Calculated properties

According to revPBE, O6PbSnTi2 (P4/mmm) has a ΔHf of -2.25 eV atom⁻¹. According to PET-MAD-S 1.6 (machine-learned potential), InLi2Pd (F-43m) has an average volume per atom of 16.0 Å³/atom.